Simulation summary

r2SCAN predicts that Os2NiO6 [P4_2/mnm, No. 136] has a shear modulus of 99 GPa and a tensile modulus of 260 GPa.

HSE06 predicts that Fe3Ag5F14 [R-3m, No. 166] has a volume per atom of 14.7 A^3/atom.

r2SCAN+rVV10 predicts that BiCs [P2_12_12_1, No. 19] has a theoretical density of 5.76 g/cm³, an E_hull (compound itself excluded from the hull) of -41 meV per atom and an energy of cohesion of 2.20 eV per atom.

r2SCAN gives LiSi3BO8 [P1, No. 1] a theoretical density of 2.59 g/cm³, an E_hull (compound itself excluded from the hull) of 35 meV per atom and an energy of cohesion of 6.25 eV per atom.

r2SCAN gives Al3Ni4Sc [R-3m, No. 166] a ΔHf of -0.62 eV per atom.

r2SCAN+rVV10 gives Bi2ZrSnS6 [Pmn21] a theoretical density of 5.35 g/cm³, an E_hull (compound itself excluded from the hull) of 24 meV per atom and an energy of cohesion of 4.15 eV per atom.

r2SCAN+U gives Cr5La5O14 [C2/c, No. 15] a calculated band gap Eg of 2.01 eV.

HSE06+D3 predicts that BTe2O4F3 [Pc] has a net magnetic moment μ of 0.00 μB/atom.